With r2SCAN+rVV10, we obtain for the reaction Ta-O-H* + InMe3 → Ta-O-InMe2* + CH4 (next cycle's ligand exchange; following O-H* + TaCl5 → O-TaCl4* + HCl and then O-TaCl4* + H2O → O-TaCl3(OH)* + HCl and then O-TaCl3(OH)* + H2O → O-TaCl2(OH)2* + HCl and then O-TaCl2(OH)2* + H2O → O-TaCl(OH)3* + HCl and then O-TaCl(OH)3* + H2O → O-Ta(OH)4* + HCl; the grafted Ta is bonded to one O and one OH of the surface) on hydroxylated α-cristobalite SiO2(101) (single silanols, 4.9 OH/nm²) (slab area 1.63 nm² per cell) a calculated thin-slab band gap including surface states before the reaction of 5.74 eV and a calculated E_LUMO − E_HOMO of the thin slab after the step (surface states counted, any volatile product removed) of 4.88 eV. With HSE06-D3(BJ)//r2SCAN+rVV10, we obtain for the etch step (*Ge)2(*GeH)Ge(OH) + HF(g) → (*Ge)2GeF(OH) + *GeH2 (HF breaking the Ge-Ge dimer bond) on (OH + H)/Ge(100)-(2×1) (one pair on each dimer, every OH on the same side of the row) (the Ge atom with initial neighbours O 1.80 Å, Ge 2.44 Å, Ge 2.45 Å, Ge 2.51 Å, cleaving its 2.51 Å bond, 1.28 nm² slab cell) (remark: its k-points omit Γ, so the gap may be too wide) a calculated band gap of the thin slab before the reaction step, including surface states of 1.77 eV, a slab HOMO energy vs. vacuum before the reaction step of -5.31 eV, a lowest unoccupied level of the slab relative to the vacuum level before reaction of -3.55 eV, a calculated Eg of the thin slab at the TS, surface states included of 1.56 eV and a calculated energy gap Eg of the thin slab with its surface states after reaction, before product desorption of 1.86 eV. Calculations on the reaction O-H* + O-Ta(NMe2)4* → (O)2Ta(NMe2)3* + HNMe2 (later ligand exchange; following O-H* + Ta(NMe2)5 → O-Ta(NMe2)4* + HNMe2; the grafted Ta is bonded to one O of the surface) on Si(100)-(2×1), with one OH and one H on each dimer, and every OH on the same side of the row (1.18 nm² cell) with HSE06-D3(BJ)//r2SCAN+rVV10 (remark: its k-points omit Γ, so the gap may be too wide; may be largely strain) yield a calculated E_LUMO − E_HOMO of the thin slab after the step (surface states counted, any volatile product removed) of 1.97 eV, a vacuum-referenced highest occupied level of the reacted slab once any volatile product has desorbed of -4.69 eV and a position of the reacted slab's lowest empty electronic state relative to E_vac after release of any product gas of -2.72 eV.